Calculated properties

When cubic C (space group Fd-3m) (biaxial tension, εxx = εyy, σzz = 0, z ⊥ (110)) is calculated with r2SCAN, the C–C bond length (most elongated bond, biaxial strain ε = 0%) is 1.541 angstrom, the C–C bond length (most elongated bond, biaxial strain ε = 0.8%) is 1.553 angstrom, the C–C bond length (most elongated bond, biaxial strain ε = 2%) is 1.572 angstrom, the C–C bond length (most elongated bond, biaxial strain ε = 4%) is 1.604 angstrom, the C–C bond length (most elongated bond, biaxial strain ε = 6%) is 1.638 angstrom and the C–C bond length (most elongated bond, biaxial strain ε = 8%) is 1.673 angstrom.
When an O atom (bonded to 2 Ga and 1 Zn; to 2 Ga and 2 Zn without the defect; 2.39 Å from the defect) at interstitial H (charge -1; as a hydroxyl; nearest metals Ga at 2.4 Å, Zn at 2.4 Å, Zn at 2.7 Å, Zn at 3.1 Å and Zn at 3.2 Å) in amorphous Ga-Zn-O with Ga:Zn = 1:1 is calculated with r2SCAN (remark: such values missed their lab check; a learned potential made the glass; metals trap two of the electrons, and in HSE06 such forms are almost never as stable as charge +1; includes a lasting rearrangement of the glass), the ¹⁷O NMR quadrupolar coupling parameter C_Q is -3.97 MHz and the asymmetry parameter of the nuclear quadrupole interaction is 0.85.